crystal  space group  case  theory  electron affinity (EA) [eV]
BaCaZnP2  Cmc21  (100) surface, 4.2 Å film  r2SCAN meta-GGA  1.29